DFT results

triclinic PdSe₂Br₆ [P1̄] (at 1 GPa) was studied in GW (G0W0@r²SCAN), where its computed Eg^dir equals 2.294 eV.